Calculated properties

Crystal  Symmetry  Theory  Result
Tl₂CeSmS₄  P2/m  r2SCAN+rVV10  net moment without the 4f moments of Sm 1 μB per formula unit; magnetisation without the 4f moments of Sm 0.053 T
LaCe₃Sm₂N₆  C2/m  r2SCAN meta-GGA  net moment without the 4f moments of Sm 0.00 μB per formula unit
Ce2Sm2C2Br2Cl3  C2/m  r2SCAN+rVV10  net moment without the 4f moments of Sm 2.1 μB per formula unit; magnetisation without the 4f moments of Sm 0.089 T; spin polarisation at Fermi level percent without the 4f moments of Sm 8.0